Simulation summary

Within HSE06 hybrid DFT, the (101) surface of SrGe2B2O8 (space group Pnma) (ending in 2 O over Sr, from the bulk band edges) is found to have a conduction band minimum below the vacuum level of 2.0 eV. Within r2SCAN meta-GGA, a neutral vacant sulfur site (Va(S)) in Cu4NiSi2S7 (space group P1) (Wyckoff position 1a at (0.8, 0.14, 0.21), S-rich limit) is found to have an unrelaxed E_form of 3.62 eV and a net magnetic moment change Δμ of 0.0 μ_B.